Simulation summary

* CoNi₃Al₃ (110) surface (space group Imm2), 10.5 Å thick film: r2SCAN density of states within about 0.2 eV of the Fermi energy 0.572 states/eV per atom, spin polarisation of the electronic states near the Fermi level -22.64 %, maximum local spin moment 1.770 μB
* YFe₂BSi (100) surface (space group I4mm), 5.6 Å thick film: HISS density of states within about 0.2 eV of the Fermi energy 0.234 states/eV per atom, maximum local spin moment 2.899 μB
* NiAgAl₃ (112̄0) surface (space group R3m), 4.2 Å thick film: BEEF-vdW (remark: doubtful: the cells may differ in a second way, such as a distortion that only some of them made, so their differences needn't come from the stated change) density of states within about 0.2 eV of the Fermi energy 0.739 states/eV per atom
* MnFe₂PdNi₂ (110) surface (space group P4/mmm), 7.4 Å thick film: PBEsol density of states within about 0.2 eV of the Fermi energy 0.929 states/eV per atom, spin polarisation of the electronic states near the Fermi level -57.99 %, maximum local spin moment 3.875 μB
* RuPtP (110) surface (space group F4̄3m), 3.9 Å thick film: r2SCAN+SOC density of states within about 0.2 eV of the Fermi energy 1.132 states/eV per atom
* Fe₂PtPdNi₂ (110) surface (space group P4/mmm), 5.6 Å thick film: r2SCAN+rVV10 density of states within about 0.2 eV of the Fermi energy 0.835 states/eV per atom, maximum local spin moment 3.346 μB
* Ba₄IrCuZn₂ (112̄0) surface (space group P6̄m2), 6.6 Å thick film: PBEsol density of states within about 0.2 eV of the Fermi energy 0.864 states/eV per atom
* GeSiC (space group I41md), (100) surface, 10.0 Å film: PBEsol density of states within about 0.2 eV of the Fermi energy 0.269 states/eV per atom